| compound | symmetry | functional | remark | energy of mixing ΔE<sub>mix</sub> (reference states: LaYBi and LaYSb, both in space group P4/nmm) [meV/atom] |
|---|---|---|---|---|
| La<sub>4</sub>Y<sub>4</sub>Bi<sub>3</sub>Sb | I4mm | optB88-vdW | doubtful: it includes the strain energy of another functional's geometry | 1.347 |